Calculated properties

interstitial carbon in the Σ5 (210)[001] symmetrical tilt grain boundary of face-centred cubic Cu, GB coverage: 1 C/(0.14 nm²), loading: tension along the GB normal, T: 0 K, lateral lattice: fixed, bicrystal: 30 sites, min. width: 3.6 Å, GB spacing: 12 Å, strain reference: clean bicrystal length by r2SCAN -> distance between the Cu-Cu neighbours that the load stretches most (at the highest stress) 3.11 Å, radius of the largest void, to the nearest nucleus (at the highest stress) 1.8 Å, largest lateral slip between neighbouring atoms (at the highest stress) 0.1 Å